At the r²SCAN level, an O atom (bonded to 4 In; 3.77 Å from the defect) at an O vacancy (charge +2; the missing O was bonded to 3 In; nearest metals In at 2.1 Å, In at 2.5 Å, In at 2.8 Å, Zn at 3.0 Å and Zn at 3.3 Å) in amorphous In-Zn-O with In:Zn = 2:1 (remark: such values missed their lab check; a learned potential made the glass; includes a lasting rearrangement of the glass) shows a ¹⁷O QCC (C_Q) of 3.19 MHz and an electric-field-gradient (EFG) asymmetry η of 0.23.